Simulation summary

Task: estimate the r2SCAN+rVV10 result for a Zr atom (bonded to 3 N and 5 C) of intact adsorbed ZrCp(NMe2)3 on bare Cu(111) (coverage 0.67 per nm²).
Answer: bond length Zr-N 2.15 Å, shortest bond length Zr-C 2.58 Å, longest bond length Zr-C 2.61 Å and height above the adsorbate-free surface's top heavy atom 3.0 Å